DFT results

compound	space group	case	theory	remark	result
vapor-phase oxidative addition reaction between Ir(acac)(CO) and PH₃ yielding IrH(acac)(PH₂)(CO)	-	acac: acetylacetonate	PBE0-D3(BJ)//ωB97X-D3(BJ)	the same calculation in ωB97M-V missed its lab check on transition metals' reaction enthalpies	enthalpy change from reactants to products at 298 K -211.5 kJ mol⁻¹
amorphous In-Ga-Zn oxide (In:Ga:Zn = 2:3:1)	-	O atom (neighbours Ga at 1.84 Å (which has 4 O), Ga at 2.06 Å (5 O), In at 2.08 Å (4 O)), defect-free, quenched sample 7	r2SCAN ΔSCF	not checked against measurements; a learned potential made the glass	ΔBE(O 1s) relative to the O mean in the defect-free film -0.08 eV
Cu2O	Pn-3m	Mg on Cu's site next to a vacancy of O, charge -1	r2SCAN	such values missed their lab check	initial-state chemical shift of the oxygen 1s binding energy for one atom 1.2 Å from the centre of the defect, referenced to the perfect lattice -2.73 eV; initial-state chemical shift of the oxygen 1s binding energy for one atom 2.4 Å from the centre of the defect, referenced to the perfect lattice -0.97 eV; initial-state chemical shift of the oxygen 1s binding energy for one atom 2.8 Å from the centre of the defect, referenced to the perfect lattice -0.80 eV; initial-state chemical shift of the oxygen 1s binding energy for one atom 3.5 Å from the centre of the defect, referenced to the perfect lattice -1.13 eV; initial-state chemical shift of the oxygen 1s binding energy for one atom 3.9 Å from the centre of the defect, referenced to the perfect lattice -0.84 eV
BH₂(ads) on Ir(111) with an initial acetylacetonate coverage of 3.1 per nm²	-	1.61 nm² cell, acac: acetylacetonate	r2SCAN+rVV10//rev-vdW-DF2	the same calculation in rev-vdW-DF2 missed its lab check on clean surfaces; the layer rearranges into a lower form than its reference; an adsorbed state may be short-lived; the layer has a lower arrangement that the search missed; the search may have missed a lower arrangement of the layer	formation energy (reference species: BH₃(g), H₂(g)) -2.09 eV
α-quartz SiO₂	P3₂21	interstitial lithium atom next to zirconium substituting for silicon (Liᵢ–Zr(Si)), charge 0, spin 1/2, about C2 symmetry, nucleus: Zr with 4 O at 1.95 to 2.08 Å, part of the defect and with the most spin	PBEsol on HSE06 geometries	-	integrated spin magnetization in the atom's Voronoi volume 0.590 electrons
(0001)-oriented wurtzite Al₀.₆₇Sc₀.₃₃N between shorted (110)-oriented tungsten electrodes	-	8 cation planes thick, ordered alloy with zigzag chains of the rarer cation, bcc W strained to fit the film, abrupt single-domain model, with 1 N added for each outermost cation at its top interface, polarized away from the top interface, planes counted from the interface that the polarization points away from	r2SCAN+rVV10	not checked against measurements; an electrode reconstructed	layer-resolved out-of-plane cation–anion polar shift (cation layer 7) 0.46 angstrom; layer-resolved out-of-plane cation–anion polar shift (cation layer 8) 0.49 angstrom
wurtzite ZnO	P63mc	Al on Zn's site next to a vacancy of Zn, charge -1, C1 symmetry, local vibrational mode: the 5th highest of 7 found about its light atoms, in a phonon gap	r2SCAN	the defect has a further local mode, which wasn't calculated	fraction of the mode's kinetic energy on one O atom 1.73 Å from the defect Al atom 0.22; fraction of the mode's kinetic energy on one O atom 1.80 Å from the defect Al atom 0.16; fraction of the mode's kinetic energy localized on the defect's Al atom 0.14; fraction of the mode's kinetic energy on one O atom 1.79 Å from the defect Al atom 0.10; fractional contribution of a nearby zinc atom to the kinetic energy of the mode (greater of 2 such contributions) 0.09; fraction of the mode's kinetic energy on a nearby Zn atom (smaller contribution of 2 such atoms) 0.07
Ruddlesden-Popper Sr5Ti4O13 with 2 Al for Ti and 1 O vacancy in 2 formula units	-	lowest arrangement found, stress-free, space group C2, the ideal Ruddlesden-Popper cell's axes a ≤ b	PBEsol on r2SCAN+rVV10 geometries	not checked against measurements	mean Born effective charge Z*aa of Al 3.96 e; average Born effective charge of Al along the b axis 3.96 e; Born effective charge along c averaged over all Al ions 2.40 e; mean Born effective charge Z*aa of O -2.88 e; average Born effective charge of O along the b axis -2.88 e; Born effective charge along c averaged over all O ions -2.73 e